Calculated properties

monoclinic YNb3O9 (yttrium niobium oxide) [P21/m]; DFT-r2SCAN; formation energy -3.14 eV per atom
SnV6O12 [P-1], temperature: 300; r2SCAN+U (remark: without scattering by spins); lattice thermal conductivity in its best direction at 300 K by the Boltzmann equation in r2SCAN+U 5.17 W/(m K); mean lattice thermal conductivity with one isotope of each element at 300 K by the Boltzmann equation in r2SCAN+U 4.71 W/(m K); lattice thermal conductivity along a at 300 K by the Boltzmann equation in r2SCAN+U 4.51 W/(m K); lattice thermal conductivity along b at 300 K by the Boltzmann equation in r2SCAN+U 5.04 W/(m K); lattice thermal conductivity along c at 300 K by the Boltzmann equation in r2SCAN+U 4.36 W/(m K)
monoclinic Cd2Sn2AsP3 [C2]; r2SCAN+rVV10; density 5.06 g/cm³; energy above competing phases 2 meV/atom; cohesive energy 3.08 eV/atom
monoclinic Zr4Cu2In5 intermetallic [P2/m], (001) surface plane; DFT-r2SCAN; work function 4.20 eV
olivine-type Mg2SnS4; DFT-HSE06; calculated band gap 3.31 eV; vs experiment: band gap = 2.05 eV (orthorhombic, approximate)
MgZnO2 [Pna21]; DFT-HSE06; calculated band gap 3.87 eV; vs experiment: Mg0.5Zn0.5O (alloy): band gap = 4.5 eV (film)
MgHg7O8 [P3m1], (10-11) surface; DFT-r2SCAN (remark: perhaps lowered by a distortion); surface energy 0.32 J/m²
orthorhombic CsGdCdSe3 (cesium gadolinium cadmium selenide) [Cmcm]; DFT-HSE06; calculated least direct gap 3.07 eV; vs experiment: band gap = 2.54 eV (single crystal, (001) face)